First-principles data

OFR2 predicts that La4 O1 (#221) has a DOS near E_F (about ±0.2 eV) of 1.189 states/eV per atom.
r2SCAN predicts that Ga5N3P2 (R3m) (remark: without LO-TO splitting) has a top zone-centre optical mode of 655 1/cm.